First-principles data

TiN(111), with a full layer of NH in the places of the next N, reacted NF3 (split into F2HN (with H from the slab, with no bond to the surface) and F (on Ti)), coverage 1.08 per nm² by r²SCAN on r²SCAN+rVV10 geometries (remark: an idealized termination; other products may be lower) → work function with the adsorbate 4.01 eV
diamond cubic Si (Fd-3m), C on Si's site next to interstitial Fe, net spin 3 μB at charge +1 and 2 μB at charge 0, in a metastable form at charge 0 by HISS (remark: the pair isn't bound at some charges; this method missed its lab check) → transition level above valence band (+1/0) 1.38 eV, transition level below conduction band (+1/0) 0.05 eV
single Sn-for-Si substitution 2.3 Å deep in the Mo/Si-terminated (110) slab of tetragonal MoSi2 by rev-vdW-DF2 (remark: this method missed its lab check on pure metals) → substitution energy (Sn taken from solid α-Sn, Si returned to solid Si) 2.07 eV, segregation energy (from the like site 4.5 Å deep, negative if this site is favored) 0.08 eV
reactant-side complex (gas-phase protolysis, Ga(CH3)3 + CH3SH → Ga(CH3S)(CH3)2 + CH4), multiplicity: singlet by r²SCAN-D4//ωB97X-D3(BJ) (remark: not checked against measurements) → enthalpy at 298 K relative to the separated reactants -47.7 kJ/mol
polar orthorhombic (Pca21) Hf0.5Zr0.5O2 with Sr on 3.12% of the cation sites and Ta on 6.25% of the cation sites, stress-free, one quasi-random Zr15Hf14Ta2SrO64 cell, uniform polarization reversal with oxygen crossing the cation planes, through Pbcm by DFT-r2SCAN (remark: not checked against measurements) → switching barrier 151.3 meV per formula unit, energy of the reversed state relative to the start, with the dopants left in place -1.2 meV per formula unit, spontaneous polarization (half the charge switched along c) 68.4 μC/cm²
a-HfO2 between two Ti3AlC(001) contacts, O atom (bonded to 3 Hf at 1.99 to 2.04 Å; 2.5 Å from the defect's centre; 4.7 Å into the amorphous HfO2 from the electrode's outer plane) at an O vacancy (3.8 Å into the amorphous HfO2 from the electrode's outer plane) in a stack by PBEsol ΔSCF on r²SCAN geometries (remark: atoms' shifts narrowly missed their lab check; one small model of the interface; the stack's own moments are left out; the shift's zero is unsure by a few tenths of an eV) → core-level O 1s binding-energy shift (relative to the mean line 3 to 5.5 Å from the metal in the amorphous HfO2 without the defect) -0.20 eV, initial-state part of the O 1s shift (relative to the mean line 3 to 5.5 Å from the metal in the amorphous HfO2 without the defect) -0.23 eV, final-state (screening) part of the O 1s shift (relative to the mean line 3 to 5.5 Å from the metal in the amorphous HfO2 without the defect) 0.03 eV
the reaction CH3CH2I* → CH3CHI* + H* on Rh(111) precovered with 9.9 F per nm², 1.01 nm² cell by r²SCAN+rVV10//rev-vdW-DF2 (remark: the same calculation in rev-vdW-DF2 missed its lab check on clean surfaces' barriers; any barrier to entering the layer is left out; the slab's lower magnetic state isn't used) → energy of the transition state relative to the gas-phase reactant -1.08 eV
RuO4 adsorbed on Si0.5Ge0.5(100), with OH on each dimer's Si and H on its Ge, on alternate sides of the row, coverage 0.82 per nm², intact by r²SCAN+rVV10 (remark: one random arrangement of the alloy; at best metastable, as a reacted form is lower in r2SCAN+rVV10; a bond of the surface opens) → shortest bond from adsorbate O to surface Si 1.68 Å, largest change in Ru-O bond length on adsorption 0.229 Å
C-type Sc2O3, Ir_Sc defect, Wyckoff 8a site, 6-fold coordinated by O, mean neighbour distance 2.12 Å by DD-RSH-CAM → distance from the Ir atom to its nearest neighbour, O (charge +3) 1.91 Å, displacement of the Ir atom from the lattice site (charge +3) 0.00 Å, distance from the Ir atom to its nearest neighbour, O (charge +2) 1.96 Å, displacement of the Ir atom from the lattice site (charge +2) 0.00 Å, distance from the Ir atom to its nearest neighbour, O (charge +1) 1.99 Å, displacement of the Ir atom from the lattice site (charge +1) 0.00 Å
Pmn21-HfO2 (polar orthorhombic) as a freestanding (100) slab 8 cation layers thick, indices for (a, b, c) = (3.4, 5.1, 3.8) Å, 3 H2O(ads) per 39 Å² on each side by r²SCAN+rVV10 (remark: not checked against measurements) → mean bond length of O bound to 3 cations (at the surface) 2.10 Å, mean Bader charge of O bound to 3 cations (at the surface) -1.31 e, mean bond length of OH bound to 1 cation (at the surface) 2.05 Å, mean Bader charge of OH bound to 1 cation (at the surface) -0.69 e, mean bond length of OH bound to 2 cations (at the surface) 2.20 Å, mean Bader charge of OH bound to 2 cations (at the surface) -0.69 e
second intermediate in the aqueous cleavage of the Si-B bond of Si(OH)3-BH3⁻ (a cluster model of boron-doped silicon) by F⁻, 3 further explicit waters, etchant at 1 mol/L, dissociative path; at this point: with the bond broken and nothing in its place by B3LYP-D4/C-PCM (remark: continuum solvation is poor at so high a charge) → Si-B distance (bond to the leaving group) 2.632 Å
a free-standing (011) film of 8 cation layers cut from polar orthorhombic (Pca21) ZrO2, polar axis c, with 3 × (O replaced by NH) on each face per 38 Å² cell by HSE06 on r²SCAN+rVV10 geometries (remark: not checked against measurements; sensitive to the arrangement of H; the k-mesh can miss a band edge) → ionisation energy (polarization's negative face) 5.15 eV, electron affinity (polarization's negative face) 1.35 eV
bare molybdenum (110) substrate, loss peak (mostly the umbrella of CH3 bonded to three Mo) in the infrared difference spectrum (after less before, reacting groups only, field normal to the surface, 20 cm-1 line width) of the step Me* + H* → CH4 (earlier: CH4 dissociates at a bond to H), cell covering 1.1 square nanometres by r²SCAN+rVV10 (remark: not checked against measurements; the product may have lower forms) → infrared intensity lost (per cell, as that of one line of the same height) 20 km/mol
monoclinic Ga2O3, Sn_Ga–V_O pair, Ga site: 4-fold O coordination, mean distance 1.84 Å, O site: 3-fold Ga coordination, mean distance 1.91 Å, net moment 1 μB (q = +2) and 0 μB (q = +1), metastable geometry for q = +2 by DFT-r2SCAN (remark: one charge is never the lowest (negative U); the pair isn't bound at some charges) → mass-weighted displacement ΔQ between the charge states (+2/+1) 2.93 amu^½ Å, largest displacement of an atom between the charge states (+2/+1) 0.20 Å
GaN, Mg_Ga–P_N pair, charge 0, spin 1/2, about C3v symmetry, nucleus: N with 4 Ga at 1.95 to 1.96 Å, 3.26 Å from the atom with the most spin, mean of 3 alike by DFT-HSE06 → net p spin on the atom (in its PAW sphere) 0.033 electrons
bare MgO(100), reaction MgCl2* + N2H4(g) → MgCl2(N2H4)* at a top Mg atom (originally bonded to 5 O), 1.41 nm² cell by rev-vdW-DF2//r²SCAN+rVV10 (remark: not checked against measurements; a state may be metastable) → reaction energy of the ligand's uptake -1.03 eV
ZrC (Fm-3m), Rh migration by the vacancy mechanism, on Zr's site, paired with a vacancy of Zr, rich limits set by the pure elements or spontaneous vacancies, ignoring other compounds by DFT-r2SCAN (remark: this method missed its lab check; a lower path may be missing; diffusion in real samples may be far faster) → activation energy of diffusion with equilibrium vacancies (Zr-rich) 10.74 eV, activation energy of diffusion with equilibrium vacancies (C-rich) 9.59 eV
amorphous mixed oxide of indium, gallium and zinc in the atomic proportions 5:1:6, O atom (bonded to 1 In and 2 Zn; 3.95 Å from the defect) at an O vacancy holding two H (charge 0; as one H on metal and a hydroxyl; the missing O was bonded to 2 In and 1 Ga; nearest metals Ga at 1.9 Å, In at 2.3 Å, In at 2.5 Å, Zn at 3.2 Å and Zn at 3.8 Å) by DFT-r2SCAN (remark: such values missed their lab check; a learned potential made the glass; it may ionize in a larger cell; the sign means little, as η is near 1) → quadrupole coupling C_Q of ¹⁷O -3.91 MHz, field-gradient asymmetry η 0.92
amorphous As2Se3, one HF molecule by PBE0-D3(BJ) on r²SCAN+rVV10 geometries (remark: not checked against measurements; a learned potential made the glass) → solution energy at the lowest site (from the free gas, negative if bound, median over 5 cells) -0.45 eV
O vacancy with added H and F near the a-SiO2/a-InGaZnO4 interface, 0.3 Å from interface 1 on the amorphous SiO2 side by DFT-r2SCAN (remark: one site in one model; this method missed its lab check) → O-H bond length (charge state +2) 0.974 Å, harmonic O-H stretch wavenumber (charge state +2) 3575 cm-1, anharmonic O-H stretch wavenumber (charge state +2) 3349 cm-1, harmonic O-D stretch wavenumber (charge state +2) 2603 cm-1, anharmonic O-D stretch wavenumber (charge state +2) 2483 cm-1
wurtzite-phase Al0.67Sc0.33N (0001) layer between two grounded Ti-terminated TiN (111) contacts, 8 cation planes thick, ordered alloy with zigzag chains of the rarer cation, rock-salt TiN strained to fit the film, abrupt single-domain model, with 1 N removed and 1 O added for each outermost cation at its top interface, polarized toward the top interface by PBEsol on r²SCAN+rVV10 geometries (remark: the same calculation in HSE06 missed its lab check; the electrode is strained by up to 5.6%; a band edge is near the Fermi level in r2SCAN+rVV10, so carriers may spill into the film) → electron barrier (interface that the polarization points away from) 0.33 eV, electron barrier (interface that the polarization points toward) -0.06 eV, hole barrier (interface that the polarization points away from) 2.30 eV, hole barrier (interface that the polarization points toward) 2.69 eV
[Ge(C2O4)(H2O)] in aqueous solution, distorted trigonal pyramidal, singlet, ligand bound by 2 carboxyl O; ligand, in any protonation state: oxalate by B3LYP-D4/C-PCM with no outer waters → bond length from Ge to the ligand's carboxyl O 1.961 Å, bond length from Ge to water 2.108 Å
the reaction Al(C2H5)Cl* → Al(C2H5)* + Cl* on Al-terminated NiAl(100) by harmonic transition-state theory on r²SCAN+rVV10//rev-vdW-DF2 (remark: the same calculation in rev-vdW-DF2 missed its lab check on barriers) → log10 of the forward rate constant in s⁻¹ (200 °C) 10.9, log10 of the forward rate constant in s⁻¹ (300 °C) 11.2, log10 of the forward rate constant in s⁻¹ (400 °C) 11.4, log10 of the backward rate constant in s⁻¹ (300 °C, per site at unit coverages) 6.0
Be-Ge co-doped wurtzite GaN with 12.5% Be and 12.5% Ge on the cation sites, no applied stress, one SQS realization with cell contents Ga36Be6Ge6N48 by DFT-r2SCAN (remark: not checked against measurements) → electromechanical coupling kt² 0.8 %